{"compound": "cubic Fe15V4Ti5Si8", "space_group": "#216", "method": "DFT (r2SCAN)", "formation energy [eV atom⁻¹]": -0.38}
{"compound": "orthorhombic Au2PdSiSe4", "space_group": "#72", "method": "r2SCAN+rVV10", "formation energy [eV atom⁻¹]": -0.29}
{"compound": "CrB4O6N", "space_group": "P63mc", "method": "r2SCAN+U", "formation energy [eV atom⁻¹]": -2.41}
{"compound": "monoclinic Zr4CdN6", "space_group": "#12", "method": "DFT (PBEsol)", "formation energy [eV atom⁻¹]": -1.36}